First-principles data

orthorhombic AuGd in Cmcm by r²SCAN => Au-site Vzz 19.0 ×10²¹ V/m², Au-site field-gradient asymmetry parameter 0.15